{"formula": "CdNiC2O6", "sg": "#148", "case": "-2% biaxial strain in the (0001) plane", "xc": "HSE06", "volume [Å³ per atom]": 10.1}
{"formula": "WMoIrCo", "sg": "#47", "case": "+2.4% biaxial strain in the (001) plane", "xc": "optPBE-vdW", "density of states within about 0.2 eV of the Fermi level [states/eV per atom]": 0.598, "mean Fermi velocity [10⁵ m/s]": 5.382, "energy relative to the unstrained cell [meV/atom]": 23.91, "mean in-plane stress, positive in tension [GPa]": 11.03}
{"formula": "Co2RuSi2", "sg": "I4/mmm", "case": "+2% biaxial strain in the (001) plane, other dimensions held", "xc": "HSE06", "density of states within about 0.2 eV of the Fermi level [states/eV per atom]": 0.224, "spin polarisation near the Fermi level [%]": -34.66, "largest spin moment on one atom [μB]": 1.002, "energy relative to the unstrained cell [meV/atom]": -70.42, "mean in-plane stress, positive in tension [GPa]": 1.224}
{"formula": "Cd6MgS7", "sg": "#160", "xc": "AM05", "theoretical smallest direct gap [eV]": 1.298}